First-principles data

HSE06 on r2SCAN geometries gives a Zn atom (bonded to 4 O; 3.34 Å from the defect) at interstitial H (charge -1; as a hydroxyl; nearest metals Ga at 2.5 Å, Zn at 2.5 Å, In at 2.6 Å, In at 2.6 Å and Zn at 3.3 Å) in a-InGaZnO4 (cooling rate 3 K/ps) (remark: such values missed their lab check; a learned potential made the glass; it may ionize in a larger cell; metals trap two of the electrons, and in HSE06 such forms are almost never as stable as charge +1) a QCC C_Q for Zn-67 of -25.8 MHz.